Calculated properties

Calculations on a defect pair of Li at the Zn position and a Zn-site vacancy in zinc-blende ZnSe (q = -1) with r2SCAN yield an average Bader charge of 2 Zn atoms 4.4 Å from the defect center of 0.79 e, an average Bader charge of 2 Zn atoms 5.1 Å from the defect center of 0.79 e, an average Bader charge of 2 Zn atoms 5.2 Å from the defect center of 0.78 e and a Bader charge on a single Zn atom at 6.3 Å from the defect centre of 0.77 e.